otherwise H-terminated Ge(110), reaction Si4H10(g) → Si2H5* + Si2H5* (dissociative adsorption) at two bonded surface atoms (bare Ge and bare Ge), in-plane supercell area 1.36 nm² by rev-vdW-DF2//r2SCAN+rVV10 (remark: not checked against measurements) => reactant adsorption energy (negative if bound) -0.56 eV, energy change on going from the separated reactants to the product -1.65 eV
amorphous In-Ga-Zn oxide (In:Ga:Zn = 3:1:1), O atom (bonded to 3 In and 1 Zn; to 4 In and 1 Zn without the defect; 2.92 Å from the defect) at an O vacancy (charge +2; the missing O was bonded to 2 In and 2 Zn; nearest metals Zn at 2.2 Å, Zn at 2.7 Å, In at 2.9 Å, Ga at 3.1 Å and Ga at 3.1 Å) by HSE06 on r2SCAN geometries (remark: such values missed their lab check; a learned potential made the glass) => ¹⁷O NMR quadrupolar coupling parameter C_Q 2.53 MHz
tetragonal magnesium difluoride, Zn-on-Mg substitution by r2SCAN => number of unpaired electrons per defect of charge +1 1, number of unpaired electrons per defect of charge 0 0.0, number of unpaired electrons per defect of charge -2 0.0
NC$_4$H$_8$⁺ (rearranged structure) + SiH$_3$⁻ ion-pair channel of electron collisions with SiH$_3$(NC$_4$H$_8$) in the gas phase, ligand: pyrrolidino by PBE0-D3(BJ)//ωB97X-D3(BJ) (remark: not checked against measurements) => thermochemical threshold at 0 K 7.54 eV
H/Si(100)-(2×1) with H-Si-Si-H dimers, etch step (*Si)2(*SiH)SiH + HCl(g) → (*Si)2SiHCl + *SiH2 (HCl breaking the Si-Si dimer bond; doped with P; P in place of a subsurface Si, two bonds from the site), A$_{cell}$ = 1.18 nm² by HSE06-D3(BJ)//r2SCAN+rVV10 (remark: r2SCAN+rVV10 missed its lab check on barriers; a state is metallic, and so sensitive to the k-mesh; for very heavy doping, and the dopant's effect is uncertain by about 0.1 eV; its electronic state is in doubt) => activation energy from the adsorbed state 1.37 eV, ΔE‡ measured from the separated reactants 1.19 eV, ΔE‡_rev 1.94 eV, E$_a$,overall (largest value of later-state energy minus earlier-state energy) 1.37 eV
hydroxylated m-ZrO$_2$(-111) (4.5 bridging OH nm⁻²) after exchange of 4.5 OH nm⁻² for Cl, reaction OH(surface) + 1/2 Cl2(g) → Cl(surface) + 1/2 O2(g) + 1/2 H2(g), 1.33 nm² slab cell by rev-vdW-DF2//r2SCAN+rVV10 (remark: not checked against measurements) => mean energy of reaction for building up this coverage from zero 1.25 eV
gaseous [(InF3)2]⁺, doublet, rearranged, cation of: indium trifluoride dimer by ωB97X-D3(BJ) => zero-point vibrational energy 0.340 eV, lowest harmonic vibrational frequency 24 1/cm, max. harmonic vib. freq. 702 1/cm
C (space group Fd-3m), interstitial N, charge -1, atom: N with 3 C at 1.27 to 1.38 Å, part of the defect by HSE06 ΔSCF on r2SCAN geometries (remark: such values missed their lab check) => N 1s BE shift referenced to the nitrogen-on-carbon defect with charge +1 -6.67 eV
amorphous oxide of In and Zn in the atomic ratio 1:5, O atom (neighbours Zn at 1.88 Å (which has 4 O), Zn at 1.93 Å (4 O), In at 2.07 Å (5 O); 3.32 Å from the defect) at an O vacancy (charge 0; the missing O was bonded to 3 In; nearest metals In at 1.8 Å, In at 1.9 Å, In at 2.3 Å, Zn at 3.1 Å and Zn at 3.2 Å) by LAK ΔSCF on r2SCAN geometries (remark: not checked against measurements; a learned potential made the glass) => XPS chemical shift ΔE$_b$ of the O 1s level relative to its mean in the defect-free film -0.56 eV
α-AlF$_3$(01-12), 5c site, top Al atom (originally bonded to 5 F) carrying 2 SCH3 (the surface has 2 F fewer), 1.92 nm² slab cell by r2SCAN+rVV10 (remark: a state may be metastable) => q$_{Bader}$(Al) 2.57 e, combined Bader charge of the ligands -1.45 e, outward displacement Δz of the aluminum atom 0.24 Å, minimum Al-surface bond length 1.80 Å, number of surface atoms still bonded to the Al atom 4
2H-tungsten(IV) selenide, P-on-Se substitution adjacent to H at an interstitial site, 2H polytype, at the measured lattice, charge 0, atom: W with 1 P at 2.38 Å and 5 Se at 2.52 to 2.54 Å, 2.4 Å from the defect by r2SCAN => W Bader charge q (ground state) 1.06 e, Bader charge difference Δq of W (defective minus pristine crystal) -0.02 e
amorphous indium gallium zinc oxide with an atomic ratio of In:Ga:Zn = 2:2:1, In atom (bonded to 6 O at 2.11 to 2.24 Å), undefected host, quenched structure no. 2 by r2SCAN (remark: such values missed their lab check, which had only other elements; a learned potential made the glass) => ¹¹⁵In quadrupolar coupling constant C_Q 135 MHz, EFG asymmetry parameter η 0.45
hexagonal IrSb (space group P6$_3$/mmc), geometry optimized at the r²SCAN level by r2SCAN + spin-orbit coupling + Boltzmann transport with a constant mean free path (remark: the same calculation in r2SCAN missed its lab check; the lattice has imaginary phonons at 295 K in one or more functionals; a component's sign depends on the scattering that is assumed) => 295 K ordinary Hall coeff. (low field, B along a, − for electrons, + for holes) -0.247 ×10⁻¹⁰ m³/C, low-field ordinary R$_H$ (295 K, H ∥ c) 0.997 ×10⁻¹⁰ m³/C, ordinary Hall effect (OHE) coefficient averaged over orientations at 295 K (weak field, negative for electrons) 0.168 ×10⁻¹⁰ m³/C
HfO$_2$ in the orthorhombic Pbcn structure with 3.12% Mg on the cation sublattice and 1.56% charge-compensating vacancies on the O sublattice, fully relaxed Hf$_{31}$MgO$_{63}$ supercell, one special quasi-random structure by r2SCAN+rVV10 (remark: not checked against measurements) => pseudocubic short-axis length 4.905 Å, intermediate pseudo-cubic cell parameter 5.204 Å, longest edge of the pseudocubic cell 5.697 Å
amorphous In-Ga-Zn oxide (In:Ga:Zn = 1:2:1), Ga atom (bonded to 4 O; 2.38 Å from the defect) at an O vacancy (charge 0; the missing O was bonded to 3 Ga; nearest metals Ga at 1.6 Å, Ga at 1.6 Å, Ga at 2.4 Å, Ga at 3.2 Å and Zn at 3.4 Å) by r2SCAN (remark: not checked against measurements; a learned potential made the glass; with the core hole its sign may differ) => initial-state Ga 1s core-level binding energy shift relative to the Ga average in the defect-free film 0.69 eV, initial-state Ga 1s core-level binding energy shift relative to the same atom in the defect-free structure 0.31 eV
low-density non-crystalline InGaZnO$_4$ (mass density 5.24 g/cm³), O atom (bonded to 3 In and 1 Ga; to 2 In and 1 Ga without the defect; 2.65 Å from the defect) at interstitial H (charge -1; as H on metal; nearest metals Ga at 1.6 Å, In at 2.7 Å, Ga at 2.7 Å, Ga at 2.9 Å and Zn at 2.9 Å) by LAK on r2SCAN geometries (remark: such values missed their lab check; a learned potential made the glass; usually not the lowest form at this charge) => ¹⁷O NMR quadrupolar coupling parameter C_Q 2.57 MHz